Computed values

[scalar-relativistic Hartree-Fock] gallium–rhodium neutral-atom pair in isolation, lowest electronic state found, relative to the separate atoms (remark: not checked against measurements): interaction potential at an internuclear distance of 0.7 Å = 626.8 eV, interaction potential at an internuclear distance of 0.8 Å = 378.8 eV, interaction potential at an internuclear distance of 0.9 Å = 238.0 eV, interaction potential at an internuclear distance of 1 Å = 151.7 eV, interaction potential at an internuclear distance of 1.1 Å = 97.63 eV, interaction potential at an internuclear distance of 1.2 Å = 62.45 eV
[r2SCAN+rVV10//rev-vdW-DF2] dissociation of adsorbed AlHI₂ into adsorbed AlI₂ and H on the Al/Ir-terminated IrAl(110) surface (remark: the same calculation in rev-vdW-DF2 missed its lab check): transition-state level on the energy profile, with the gas-phase reactant as zero = -3.49 eV
[r2SCAN+rVV10] amorphous Al₂O₃ with 7.2 OH groups/nm², C atom (bonded to 2 H and 2 C; one of 2 alike) of intact adsorbed trimethyl(pyrrolidino)silane, coverage 0.90 per nm² (remark: one small patch, and a learned potential made the glass; the surface is metastable, as it has a lower form; a bond of the surface opens): bonded C–H distance = 1.09 Å, r(C-C) = 1.53 Å, height z (z = 0 at the top heavy atom of the adsorbate-free surface) = 1.7 Å
[HSE06-D3(BJ)//r2SCAN+rVV10] Ge(001)-(2×1), bare except at the reaction site, reaction In(CH3)2* → InCH3* + CH3* (decomposition of an adsorbed fragment; the group's CH3 moves to a surface Ge atom that is bonded to its site, and its In atom bonds to a surface Ge atom that is two bonds from its site) at neighbouring atoms of two dimers in one row (Ge-In(CH3)2 and Ge-CH3), 2.56 nm² cell (remark: not checked against measurements; the surface rearranged as it relaxed): E_rxn = -0.95 eV
[scalar-relativistic MP2] an isolated pair of neutral Ge and Kr atoms, lowest electronic state found, relative to the separate atoms (remark: not checked against measurements): interaction potential at an internuclear distance of 1.4 Å = 29.25 eV, interaction potential at an internuclear distance of 1.5 Å = 19.97 eV, interaction potential at an internuclear distance of 1.6 Å = 13.66 eV, interaction potential at an internuclear distance of 1.8 Å = 6.427 eV, interaction potential at an internuclear distance of 2 Å = 3.012 eV, interaction potential at an internuclear distance of 2.2 Å = 1.369 eV
[RPBE//PBE0-D3(BJ)] the gas-phase reaction CH3C(NH)NH2 → CH3CN + NH3 (remark: not checked against measurements): reaction enthalpy at 298 K = 17.3 kJ mol⁻¹
[DD-RSH-CAM] ScAl7N8 (Cm), W on Sc's site, an ordered alloy: free-to-bound emission linewidth at 300 K (electron capture in charge state +2) = 0.67 eV
[transition-state theory on rev-vdW-DF2//r2SCAN+rVV10] α-cristobalite SiO₂(101) surface with 4.9 single silanols/nm², etch step (*O)2(*S)SiF + HF(g) + HF(g) → (*O)2SiF2 + *SH + HF(g) (HF breaking the Si-S back bond, with a second HF as the proton's relay; S in place of one of the site's O neighbours), 1.63 nm² cell (remark: r2SCAN+rVV10 missed its lab check on barriers): log₁₀ of the surface reaction rate constant k (s⁻¹) from the adsorbed state at 25 °C = -7.5, log₁₀ of the surface reaction rate constant k (s⁻¹) from the adsorbed state at 250 °C = 0.6, log₁₀ of the surface reaction rate constant k (s⁻¹) from the adsorbed state at 600 °C = 4.9
[transition-state theory on optB88-vdW//r2SCAN+rVV10] amorphous HfO2 with 6.7 OH per nm², reaction O-[C4H12NSi]* + HfI4 → O-HfI3* + [C4H12NSi]I at a full inhibitor layer of bis(dimethylamino)dimethylsilane (bound by SiMe2(NMe2)2 + H* → SiC4H12N* + C2H7N; 1.7 per nm²), 1.19 nm² cell, gas at 10 Pa (remark: not checked against measurements; an unconfirmed saddle; one patch of a glass that a learned potential made; with estimated vibrations): log10 of the net rate per site in s⁻¹ at 150 °C, for this reaction in the absence of competing ones = -16.2, log10 of the net rate per site in s⁻¹ at 250 °C, for this reaction in the absence of competing ones = -13.6, log10 of the net rate per site in s⁻¹ at 350 °C, for this reaction in the absence of competing ones = -11.8
[r2SCAN-D4//ωB97X-D3(BJ)] dissociative electron capture by Co(SiH₃)(CO) in the gas phase giving Co(CO) + SiH₃⁻ (remark: not checked against measurements): E_th (thermochemical, 0 K) = 1.26 eV
[r2SCAN+rVV10 on r2SCAN geometries] an extra Co atom in borosilicate glass with four B to 15 Si, mean over cells' lowest sites (remark: not checked against measurements; the glass is a bond-switching model): ε(2+/+) − E_v = 1.68 eV, ε(+/0) − E_v = 4.01 eV, ε(0/-) − E_v = 4.63 eV
[r2SCAN] Cu substituting for Al at the (211) twin boundary in θ-CuAl2, 1.36 solute atoms per nm² (remark: may include another fault beside the boundary): minimum Cu-Al distance = 2.44 Å, shortest Cu-Cu contact = 2.47 Å, QTAIM (Bader) atomic charge of the Cu solute = -0.90 e, extra boundary-normal displacement of the grains compared with the clean boundary (positive = expansion) = -0.03 Å
[ωB97M-V//ωB97X-D3(BJ)] gaseous In(CF3)2, name: bis(trifluoromethyl)indium: r_rms (added-electron orbital, anion at its optimized geometry) = 2.1 Å
[RPBE on r2SCAN geometries] WC (tungsten carbide) (P-6m2), Cu on the W site (remark: not checked against measurements): solution energy of Cu relative to bulk Cu and bulk W = 4.42 eV
[r2SCAN] O vacancy–SH complex near the amorphous SiO₂/amorphous InGaZnO₄ interface (model 2), 0.5 Å into the amorphous InGaZnO4 from interface 1 (remark: one site in one model; includes a wider rearrangement of the stack; a lower structure may be missing; the passivant doesn't stay bonded at the defect; not checked against measurements): passivation reaction energy (negative if exothermic) exchanging atoms with orthorhombic S8 and H2 molecules (Fermi level at mid-gap of amorphous InGaZnO4) = -1.80 eV, defect passivation energy using H₂S precursor, 1/2 H₂ released, mid-gap Fermi level of amorphous InGaZnO₄ (negative = energy released) = -1.52 eV
[ωB97M-V/SMD//B3LYP-D4] eighth intermediate in the aqueous cleavage of the Si-N bond of Si(NH2)3-NHSi(CH3)3 (a cluster model of SiCN) by H3PO4, 3 further explicit waters, etchant at 1 mol/L, associative path; at this point: adduct: WBI of the Si–N bond to the leaving group = 0.45, q_IAO(central Si) = 1.72 e, IAO partial charge of the leaving nitrogen atom = -0.91 e